We ran SevenNet-0 (machine-learned potential) on AlLaNi2As2 [P-3m1] and found that its mean atomic volume is 16.9 A^3/atom.

We ran PBEsol on vanadium aluminum carbide MAX phase [P6$_{3}$/mmc, #194] and found that its mean atomic volume is 11.7 A^3/atom.

When NbV2C2 [R-3m] is calculated with vdW-DF3-opt1, the mean atomic volume is 11.0 A^3/atom.

We ran HSE06 on W3Zn [Pm-3n] and found that its mean atomic volume is 15.2 A^3/atom.